Simulation summary

A surface Hf atom (bonded to 6 O, and to O of the adsorbate; 2.0 Å below the adsorbate-free surface's top heavy atom) beside reacted COS (turned into CHO2S (with OH from the slab, on Hf)) on hydroxylated (-111) surface of monoclinic HfO2 with 2.3 terminal and 2.3 bridging OH groups per nm² (surface coverage 0.76 nm⁻²) was studied in PBEsol ΔSCF on r²SCAN+rVV10 geometries (remark: its lab check passed, but had no case like this; other products may be lower; less sure for a transition metal in a compound), where its XPS chemical shift of Hf 4f7/2 from the substrate component equals 0.15 eV.